Computed values

LDA gives CsH2I (Pmmn) an energy of formation of -0.95 eV per atom.

vdW-DF2 gives Cd replacing Au in BaCa2Au2 (I4/mmm) (1-in-10 replacement) a density of states within about 0.4 eV of the Fermi level of 0.843 states/eV per atom.

r2SCAN+D3(BJ) predicts that Rb6Zn3PTe5 (P1) (middle pair) (remark: doubtful: it includes the strain energy of another functional's geometry) has an interaction energy of the pair (negative for attraction) of -0.012 eV.

GGA-PBEsol predicts that MnFe2Pt2Ni (P4/mmm) (remark: not the ground state) has a volume of 12.9 Å³ per atom.

PBEsol+SOC gives Mg4VO5(001) (I4/m) (film thickness 4.2 Å) (remark: not the ground state) a largest spin moment on one atom of 2.518 μB and a largest orbital moment on one atom, in size of 0.031 μB.

r²SCAN gives Ge replacing Al in NbCo3Al2 (P4/mmm) (1-in-8 replacement) a density of states within about 0.4 eV of the Fermi level of 0.477 states/eV per atom.

r²SCAN gives Ta4Nb4Pb (Imm2) an energy of formation of 0.06 eV per atom.

PET-OMat-S (machine-learned potential) predicts that V4Pd4Ag3Au (C2) has a transverse speed of sound in a polycrystal of 2.407 km/s and an elastic Debye temperature of 323.6 K.

GGA-PBEsol gives the (11-20) surface of NiAuSnBi (P3m1) (6.3 Å film) a density of states within about 0.2 eV of the Fermi level of 0.697 states/eV per atom.

HISS gives MgTl2Cl4 (C2/m) a mean electron mass of 0.91 electron masses.

HSE gives a neutral Hg vacancy in HgMnO3 (R-3) (40-atom cell) a theoretical widest gap near the Fermi level of 1.902 eV, a theoretical gap between filled and empty levels of 0.446 eV, a net spin moment of the cell of 2 μB and a largest spin moment on one atom of 2.781 μB.

GGA-PBEsol gives GdAlH6 (R-3m) a lattice constant a of 6.212 Å, a lattice constant c of 5.996 Å, a density of 4.730 g/cm³, a mean distance to the nearest neighbour of 1.794 Å and a mean distance from Gd to its 12 nearest neighbours of 2.285 Å.